- unsupported 3-cation-layer HfO2 (101) slab cleaved from the tetragonal P42/nmc phase, 3.6 x 3.6 x 5.2 Å reference cell for hkl, uncovered surfaces: PBEsol on r²SCAN+rVV10 geometries (remark: not checked against measurements) surface energy γ (mean of both faces) 1.23 J/m^2, relative energy ΔE referenced to monoclinic P21/c bulk 707.6 meV per cation, bulk energy of the parent phase with respect to monoclinic P21/c bulk 134.8 meV per cation, size of the vacuum-level shift from one face to the other 0.00 eV
- (10-10) slab in vacuum with 6 cation layers cleaved from bulk wurtzite AlN (space group P6_3mc), 3 adsorbed HF per face in a 2×1 cell (31 Å²): one-shot HSE06 on r²SCAN+rVV10 orbitals and geometries (remark: not checked against measurements) surface energy γ (mean of both faces, relative to the crystal and free HF at 0 K) -1.40 J/m^2, E − E(bulk P63mc wurtzite + free HF) at 0 K -225.1 meV per cation, mean HF uptake energy per molecule, relative to the adsorbate-free film (negative if downhill) -2.417 eV
- tetragonal niobium trialuminide in I4/mmm, no. 139, (001)-oriented surface, outer planes as cut: Al2/AlNb/Al2/AlNb at depths of 0.0/2.2/4.3/6.5 Å, axes: 3.8 × 3.8 × 8.6 Å: rev-vdW-DF2 (remark: not checked against measurements) surface energy γ (at mid-range chemical potentials) 1.93 J/m^2, surface energy γ (Al-poor limit) 2.20 J/m^2, surface energy γ (Al-rich limit) 1.66 J/m^2
- unsupported (010) nanosheet comprising 6 cationic layers of orthorhombic Pbcn-Hf0.5Zr0.5O2, bare slab with cations ordered in alternating Hf and Zr planes, Miller indices for a 4.9 × 5.7 × 5.2 Å cell: r²SCAN on r²SCAN+rVV10 geometries (remark: not checked against measurements) surface energy γ (mean of both faces) 1.42 J/m^2, relative energy ΔE referenced to monoclinic P21/c bulk 489.1 meV per cation, bulk energy of the parent phase with respect to monoclinic P21/c bulk 107.4 meV per cation, size of the vacuum-level shift from one face to the other 0.32 eV
- a free-standing (100) film of 6 cation layers cut from θ (C2/m) Al2O3, indexed on a 11.8 × 2.9 × 5.6 Å cell, in-plane lattice relaxed, with areas as cut, bare: LDA on r²SCAN+rVV10 geometries (remark: not checked against measurements) surface energy γ (mean of both faces) 0.87 J/m^2, energy relative to the bulk α (corundum, R-3c) phase 275.8 meV per cation, energy of the crystal that it was cut from relative to the bulk α (corundum, R-3c) phase 127.8 meV per cation, size of the vacuum-level shift from one face to the other 0.00 eV
- unsupported 8-cation-layer ZrO2 (100) slab cleaved from the tetragonal P42/nmc phase, Miller indices referred to a 3.6 × 3.6 × 5.2 Å cell, NH substituted for O, 3 per 37 Å² surface cell on each side: r²SCAN+rVV10 (remark: not checked against measurements; it may have no barrier to the lower form; only metastable) surface energy γ (mean of both faces, relative to the crystal and free NH3 and H2O at 0 K) 3.02 J/m^2, energy measured from bulk monoclinic (P21/c) and reservoirs of free NH3 and H2O at 0 K 941.7 meV per cation, E_rel with respect to the lowest minimum located for this film 10 meV per cation
- substrate-free (001) film of beta-Ga2O3 (C2/m) made up of 4 cationic layers, 12.2 x 3.0 x 5.8 Å reference cell for hkl, uncovered surfaces: LDA on r²SCAN+rVV10 geometries (remark: not checked against measurements; it may have no barrier to the lower form; only metastable) surface energy γ (mean of both faces) 1.92 J/m^2, energy relative to the bulk β (C2/m) phase 558.8 meV per cation, size of the vacuum-level shift from one face to the other 1.28 eV
- NiSi2 in Fm-3m, (331) surface, outer planes as cut: Si/Ni/Si/Si at depths of 0.0/0.3/0.6/1.2 Å: rev-vdW-DF2 (remark: not checked against measurements; in this method the crystal is unstable against its neighbouring phases) surface energy γ 1.32 J/m^2
- orthorhombic Rh2Si in Pnma, no. 62, (012)-oriented surface, outer planes as cut: Rh/Rh/Rh/Rh at depths of 0.0/0.1/0.7/0.8 Å, axes: 5.5 × 3.9 × 7.4 Å: r²SCAN+rVV10//rev-vdW-DF2 (remark: not checked against measurements) surface energy γ (at mid-range chemical potentials) 2.93 J/m^2
- 2-cation-layer CeO2(100) slab (fluorite, Fm-3m) in vacuum, bare surfaces: r²SCAN+rVV10 (remark: not checked against measurements; it may have no barrier to the lower form; only metastable) surface energy γ (mean of both faces) 1.97 J/m^2, energy relative to the bulk cubic (fluorite, Fm-3m) phase 1811.9 meV per cation, E_rel with respect to the lowest minimum located for this film 235 meV per cation, size of the vacuum-level shift from one face to the other 0.04 eV
- unsupported (110) slab of rutile TiO2 (space group P42/mnm) containing 6 cation layers, bare surfaces: r²SCAN on r²SCAN+rVV10 geometries (remark: not checked against measurements) surface energy γ (mean of both faces) 0.63 J/m^2, size of the vacuum-level shift from one face to the other 0.00 eV
- free-standing (100) film of 8 cation layers cut from body-centred tetragonal (P42/mnm) GaN, 5.5 x 5.5 x 3.2 Å reference cell for hkl, uncovered surfaces: r²SCAN on r²SCAN+rVV10 geometries (remark: not checked against measurements) surface energy γ (mean of both faces) 1.29 J/m^2, excess energy over wurtzite bulk (P63mc) 289.0 meV per cation, energy of the crystal that it was cut from relative to the bulk wurtzite (P63mc) phase 112.8 meV per cation, size of the vacuum-level shift from one face to the other 0.00 eV